| Compound | Method | Remark | Segregation energy, E_seg, with respect to the most stable bulk site in W (negative for attraction) [eV] |
|---|---|---|---|
| Mo diffusion along the Σ3 (111)[1-10] symmetric tilt grain boundary in bcc W | DFT (r2SCAN) | this method missed its lab check | -0.13 |